{"compound": "solid AlF3", "space_group": "R-3c", "system": "etch reaction AlF3(s) + 2 Hacac(g) → AlF(acac)2(g) + 2 HF(g)", "method": "ωB97M-V//r2SCAN+rVV10", "remark": "only r2SCAN+rVV10 has a lab check's verdict", "overall reaction energy per atom removed [eV]": 2.07}
{"compound": "solid YF3", "space_group": "Pnma", "system": "etch reaction YF3(s) + 3 Hacac(g) → Y(acac)3(g) + 3 HF(g)", "method": "ωB97M-V//r2SCAN+rVV10", "remark": "only r2SCAN+rVV10 has a lab check's verdict", "overall reaction energy per atom removed [eV]": 3.19}
{"compound": "SnF4(001)", "system": "reaction Sn* + 4 F* + 2 HNMe2(g) → Sn vacancy + SnF2(NMe2)2(g) + 2 HF(g) at a top Sn atom (originally bonded to 6 F), 1.65 nm² cell", "method": "r2SCAN+rVV10", "remark": "this method missed its lab check on which materials etch", "overall reaction energy per atom removed [eV]": 5.41}
{"compound": "AgCl(100)", "system": "reaction Ag* + Cl* + 2 PMe3(g) → Ag vacancy + AgCl(PMe3)2(g) at a top Ag atom (originally bonded to 4 Cl), 1.81 nm² cell", "method": "r2SCAN+rVV10", "remark": "not checked against measurements; the whole slab distorted, so it may not be the real surface", "overall reaction energy per atom removed [eV]": 0.21}
{"compound": "GaF3(01-12) at its fivefold site", "system": "reaction Ga* + 3 F* + 3 HCl(g) → Ga vacancy + GaCl3(g) + 3 HF(g) at a top Ga atom (originally bonded to 5 F), 2.01 nm² cell", "method": "HSE06-D3(BJ)//r2SCAN+rVV10", "remark": "r2SCAN+rVV10 missed its lab check on which materials etch", "overall reaction energy per atom removed [eV]": 2.89}
{"compound": "fluorinated (-111) facet of m-ZrO2 carrying 18.0 F per square nanometre", "system": "reaction Zr* + 4 F* + 4 SiH4(g) → Zr vacancy + ZrH4(g) + 4 SiH3F(g) at a top Zr atom (originally bonded to already come out onto the surface, 6.4 Å from its site, and has 6 F), rebuilt surface geometry, in-plane cell area 1.33 nm²", "method": "HSE06-D3(BJ)//r2SCAN+rVV10", "remark": "r2SCAN+rVV10 missed its lab check on which materials etch; the surface has many rebuilt forms, and lower ones may exist; the surface is metastable, as it has a lower form", "overall reaction energy per atom removed [eV]": 7.40}
{"compound": "amorphous HfO2 surface with an F coverage of 6.7 nm⁻²", "system": "reaction Hf* + 4 F* + 3 SiH4(g) → Hf vacancy + HfH3F(g) + 3 SiH3F(g) at a top Hf atom (originally bonded to 5 F and 1 O), in-plane supercell area: 1.19 nm2", "method": "RPBE//r2SCAN+rVV10", "remark": "r2SCAN+rVV10 missed its lab check on which materials etch; one patch of a glass that a learned potential made; the surface is metastable, as it has a lower form", "overall reaction energy per atom removed [eV]": 5.08}
{"compound": "(100) ScF3 at the fivefold site", "system": "reaction Sc* + 3 F* + HI(g) → Sc vacancy + ScF2I(g) + HF(g) at a top Sc atom (originally bonded to 5 F), in-plane supercell area: 1.62 nm2", "method": "r2SCAN+rVV10", "remark": "this method missed its lab check on which materials etch; the vacancy's form may be peculiar to r2SCAN+rVV10", "overall reaction energy per atom removed [eV]": 5.57}
{"compound": "β-ZrF4(-111)", "system": "reaction Zr* + 4 F* + 2 HBr(g) → Zr vacancy + ZrF2Br2(g) + 2 HF(g) at a top Zr atom (originally bonded to 6 F), 1.80 nm² cell", "method": "ωB97M-V//r2SCAN+rVV10", "remark": "r2SCAN+rVV10 missed its lab check on which materials etch", "overall reaction energy per atom removed [eV]": 3.17}
{"compound": "amorphous Al2O3 surface with an F coverage of 7.2 nm⁻²", "system": "reaction Al* + 3 F* + 2 SiI4(g) → Al vacancy + AlFI2(g) + 2 SiFI3(g) at a top Al atom (originally bonded to 2 O and 2 F), in-plane supercell area: 1.11 nm2", "method": "HSE06-D3(BJ)//r2SCAN+rVV10", "remark": "r2SCAN+rVV10 missed its lab check on which materials etch; one patch of a glass that a learned potential made; the surface is metastable, as it has a lower form", "overall reaction energy per atom removed [eV]": 2.87}
{"compound": "solid NiCl2", "space_group": "R-3m", "system": "etch reaction NiCl2(s) + 2 HBr(g) → NiBr2(g) + 2 HCl(g)", "method": "r2SCAN+rVV10", "overall reaction energy per atom removed [eV]": 2.30}
{"compound": "solid In2O3", "space_group": "Ia-3", "system": "etch reaction 1/2 In2O3(s) + 3 CF3COOH(g) → In(CF3COO)3(g) + 1.5 H2O(g)", "method": "ωB97M-V//r2SCAN+rVV10", "remark": "only r2SCAN+rVV10 has a lab check's verdict", "overall reaction energy per atom removed [eV]": 0.49}
{"compound": "δ-ZnCl2(100) surface", "system": "reaction Zn* + 2 Cl* + 2 CO(g) → Zn vacancy + ZnCl2(CO)2(g) at a top Zn atom (originally bonded to 4 Cl), in-plane supercell area: 1.82 nm2", "method": "ωB97M-V//r2SCAN+rVV10", "remark": "not checked against measurements", "overall reaction energy per atom removed [eV]": 2.25}
{"compound": "solid NiF2", "space_group": "P42/mnm", "system": "etch reaction NiF2(s) + 2 HCl(g) → NiCl2(g) + 2 HF(g)", "method": "RPBE//r2SCAN+rVV10", "remark": "only r2SCAN+rVV10 has a lab check's verdict", "overall reaction energy per atom removed [eV]": 0.44}
{"compound": "solid LaF3", "space_group": "P-3c1", "system": "etch reaction LaF3(s) + HNMe2(g) → LaF2(NMe2)(g) + HF(g)", "method": "ωB97M-V//r2SCAN+rVV10", "remark": "only r2SCAN+rVV10 has a lab check's verdict", "overall reaction energy per atom removed [eV]": 6.27}
{"compound": "ZnF2(110)", "system": "reaction Zn* + 2 F* + 2 C2H6(g) → Zn vacancy + Zn(C2H5)2(g) + 2 HF(g) at a top Zn atom (originally bonded to 5 F), 1.65 nm² cell", "method": "rev-vdW-DF2//r2SCAN+rVV10", "remark": "r2SCAN+rVV10 missed its lab check on which materials etch", "overall reaction energy per atom removed [eV]": 4.99}
{"compound": "fluorinated wurtzite ZnO(10-10) with 11.9 F/nm²", "system": "reaction Zn* + 2 F* + 2 Al(CH3)3(g) → Zn vacancy + Zn(CH3)2(g) + 2 AlF(CH3)2(g) at a top Zn atom (originally bonded to 4 F and 1 O), in-plane supercell area: 1.34 nm2", "method": "ωB97M-V//r2SCAN+rVV10", "remark": "r2SCAN+rVV10 missed its lab check on which materials etch; the surface is metastable, as it has a lower form", "overall reaction energy per atom removed [eV]": 0.15}
{"compound": "bulk HfF4", "space_group": "C2/c", "system": "etch reaction HfF4(s) + 2 HCl(g) → HfF2Cl2(g) + 2 HF(g)", "method": "RPBE//r2SCAN+rVV10", "remark": "only r2SCAN+rVV10 has a lab check's verdict", "overall reaction energy per atom removed [eV]": 0.91}
{"compound": "(101) facet of anatase TiO2, fluorinated with 10.3 F per nm²", "system": "reaction Ti* + 4 F* + 4 SiCl4(g) → Ti vacancy + TiCl4(g) + 4 SiFCl3(g) at a top Ti atom (originally bonded to 4 O and 2 F), in-plane supercell area: 1.16 nm2", "method": "r2SCAN+rVV10", "remark": "this method missed its lab check on which materials etch", "overall reaction energy per atom removed [eV]": 2.31}
{"compound": "solid MgCl2", "space_group": "R-3m", "system": "etch reaction MgCl2(s) + 2 C2H6(g) → Mg(C2H5)2(g) + 2 HCl(g)", "method": "HSE06-D3(BJ)//r2SCAN+rVV10", "remark": "only r2SCAN+rVV10 has a lab check's verdict", "overall reaction energy per atom removed [eV]": 7.66}
{"compound": "bulk InF3", "space_group": "R-3c", "system": "etch reaction InF3(s) + 2 HBr(g) → InFBr2(g) + 2 HF(g)", "method": "ωB97M-V//r2SCAN+rVV10", "remark": "only r2SCAN+rVV10 has a lab check's verdict", "overall reaction energy per atom removed [eV]": 1.76}
{"compound": "solid LaCl3", "space_group": "P63/m", "system": "etch reaction LaCl3(s) + NH3(g) → LaCl3(NH3)(g)", "method": "HSE06-D3(BJ)//r2SCAN+rVV10", "remark": "only r2SCAN+rVV10 has a lab check's verdict", "overall reaction energy per atom removed [eV]": 2.39}
{"compound": "amorphous form of HfF4", "system": "reaction Hf* + 4 F* + 3 Al(CH3)3(g) → Hf vacancy + HfF(CH3)3(g) + 3 AlF(CH3)2(g) at a top Hf atom (originally bonded to 6 F), in-plane supercell area: 1.39 nm2", "method": "RPBE//r2SCAN+rVV10", "remark": "r2SCAN+rVV10 missed its lab check on which materials etch; one site of one small amorphous model", "overall reaction energy per atom removed [eV]": 1.54}
{"compound": "solid CoCl2", "space_group": "R-3m", "system": "etch reaction CoCl2(s) + HBr(g) → CoClBr(g) + HCl(g)", "method": "HSE06-D3(BJ)//r2SCAN+rVV10", "remark": "only r2SCAN+rVV10 has a lab check's verdict", "overall reaction energy per atom removed [eV]": 2.21}
{"compound": "fluorinated β-Ga2O3(010), with 11.6 F per nm²", "system": "reaction Ga* + 3 F* + HI(g) → Ga vacancy + GaF2I(g) + HF(g) at a top Ga atom (originally bonded to 3 F and 2 O), 1.37 nm² cell", "method": "HSE06-D3(BJ)//r2SCAN+rVV10", "remark": "r2SCAN+rVV10 missed its lab check on which materials etch; the surface is metastable, as it has a lower form", "overall reaction energy per atom removed [eV]": 3.63}
{"compound": "clean (100) surface of MgO", "system": "reaction Mg* + 2 Htfac(g) → Mg vacancy holding 2 H + Mg(tfac)2(g) (tfac = trifluoroacetylacetonate) at a top Mg atom (originally bonded to 5 O), in-plane supercell area: 1.41 nm2", "method": "HSE06-D3(BJ)//r2SCAN+rVV10", "remark": "r2SCAN+rVV10 missed its lab check on which materials etch", "overall reaction energy per atom removed [eV]": 0.07}
{"compound": "MgF2(110) facet", "system": "reaction Mg* + 2 F* + 2 Sn(acac)2(g) → Mg vacancy + Mg(acac)2(g) + 2 SnF(acac)(g) at a top Mg atom (originally bonded to 5 F), in-plane supercell area: 1.58 nm2", "method": "rev-vdW-DF2//r2SCAN+rVV10", "remark": "r2SCAN+rVV10 missed its lab check on which materials etch", "overall reaction energy per atom removed [eV]": 3.56}
{"compound": "LiF(100) facet", "system": "reaction Li* + F* + 2 CO(g) → Li vacancy + LiF(CO)2(g) at a top Li atom (originally bonded to 5 F), in-plane supercell area: 1.18 nm2", "method": "HSE06-D3(BJ)//r2SCAN+rVV10", "remark": "not checked against measurements", "overall reaction energy per atom removed [eV]": 3.56}
{"compound": "bulk-phase Ag", "space_group": "Fm-3m", "system": "etch reaction Ag(s) + HI(g) + PMe3(g) → AgI(PMe3)(g) + 0.5 H2(g)", "method": "RPBE//r2SCAN+rVV10", "remark": "only r2SCAN+rVV10 has a lab check's verdict", "overall reaction energy per atom removed [eV]": -0.90}
{"compound": "clean Y2O3(111), bixbyite (D5_3) structure", "system": "reaction Y* + 3 H(Me2amd)(g) → Y vacancy holding 3 H + Y(Me2amd)3(g) (Me2amd = N,N'-dimethylacetamidinate) at a top Y atom (originally bonded to 5 O), in-plane supercell area: 1.94 nm2", "method": "rev-vdW-DF2//r2SCAN+rVV10", "remark": "r2SCAN+rVV10 missed its lab check on which materials etch", "overall reaction energy per atom removed [eV]": 0.79}
{"compound": "solid NiO", "space_group": "Fm-3m", "system": "etch reaction NiO(s) + 2 HCl(g) + 2 NMe3(g) → NiCl2(NMe3)2(g) + H2O(g)", "method": "rev-vdW-DF2//r2SCAN+rVV10", "remark": "only r2SCAN+rVV10 has a lab check's verdict", "overall reaction energy per atom removed [eV]": -1.64}